Calculated properties

At the r²SCAN level, the tetragonal SnIn₆Ba (100) surface (P4/mmm, #123) shows a specific surface energy of 0.42 J/m².
According to r²SCAN, the tetragonal SnGaCo₆ (113) surface (P4/mmm, #123) has a specific surface energy of 1.75 J/m².
At the r²SCAN level, the orthorhombic Fe₂ScSi₂ (011) surface (Pbcm, #57) shows a specific surface energy of 1.89 J/m².
At the r²SCAN level, the (10-11) surface of ZnAlSbTe (R3m) (remark: may be polar) shows a specific surface energy of 0.68 J/m².
At the r2SCAN+rVV10 level, the (101) surface of CuZn2AlSe4 (I-42m) shows a specific surface energy of 0.65 J/m².
According to r²SCAN, the orthorhombic Sn₂Mg₃O₇ (001) surface (Cmc2₁, #36) (remark: may be polar) has a specific surface energy of 1.69 J/m².
According to r²SCAN, the (010) surface of ZrFe6Ga6 (Immm) has a specific surface energy of 1.74 J/m².
At the r²SCAN level, the rhombohedral MoMg₃O₆ (101̄4) surface (R3, #146) (remark: may be polar) shows a specific surface energy of 1.18 J/m².
At the r2SCAN+rVV10 level, the (10-14) surface of ilmenite-type ZnTiO3 (R-3) shows a specific surface energy of 1.13 J/m².
At the r²SCAN level, the cubic Nb₂Sr₂O₇ (111) surface (Fd3̄m, #227) (remark: may be polar) shows a specific surface energy of 1.66 J/m².
According to r2SCAN+rVV10, the monoclinic BaSiS₃ (100) surface (P2₁/c, #14) has a specific surface energy of 0.38 J/m².
At the r2SCAN+rVV10 level, the chalcopyrite CdSiAs₂ (110) surface (I4̄2d, #122) shows a specific surface energy of 0.76 J/m².
According to r²SCAN, the (101) surface of YCoSi2 (Cmcm) (no spin) has a specific surface energy of 1.65 J/m².
At the r²SCAN level, the (001) surface of PrRu2Ge2 (I4/mmm) shows a specific surface energy of 1.24 J/m².
At the r²SCAN level, the orthorhombic AgEuCaSi₃ (012) surface (Fmmm, #69) shows a specific surface energy of 0.96 J/m².
According to r²SCAN, the tetragonal Ni₇MnAs₂ (101) surface (I4/mmm, #139) has a specific surface energy of 1.63 J/m².